Crystal, System, Theory, Remark, Standard Gibbs energy change at 25 °C [kJ/mol]
"the aqueous conversion of [Y(NH2OH)(H2O)7]³⁺ (square antiprismatic, singlet, ligand bound by 1 O on N, protonated at amine N) to [Y(NH2OH)(H2O)8]³⁺ (tricapped trigonal prismatic, singlet, ligand bound by 1 O on N, protonated at amine N)", "balanced by liquid water; ligand, in any protonation state: hydroxylamine", ωB97M-V/SMD//B3LYP-D4 with no outer waters, not checked against measurements, 9.7
"aqueous conversion of [Co(C6H5O7)(H2O)3]⁻ (octahedral, quartet, ligand bound by 1 alcohol OH and 2 carboxyl O, protonated at coordinated alcohol O) to [Co(C6H5O7)(H2O)2]⁻ (trigonal bipyramidal, quartet, ligand bound by 1 alcohol OH and 2 carboxyl O, protonated at coordinated alcohol O)", "balanced by liquid water; ligand, in any protonation state: citrate", LC-ωPBE-D3(BJ)/SMD//B3LYP-D4 with no outer waters, not checked against measurements, 12.3
"aqueous conversion of [Ce(H3SiO4)(H2O)7]³⁺ (square antiprismatic, singlet, ligand bound by 1 O, protonated at O ×3) to [Ce(H3SiO4)(H2O)6]³⁺ (capped octahedral, singlet, ligand bound by 1 O, protonated at O ×3)", "balanced by liquid water; ligand, in any protonation state: silicate", PBE0-D3(BJ)/SMD//B3LYP-D4 with no outer waters, not checked against measurements, 9.0
"aqueous conversion of [HfF(H2O)7]³⁺ (dodecahedral, singlet) to [HfF(H2O)6]³⁺ (pentagonal bipyramidal, singlet)", balanced by liquid water, PBE0-D3(BJ)/SMD//B3LYP-D4 with no outer waters, not checked against measurements, 8.9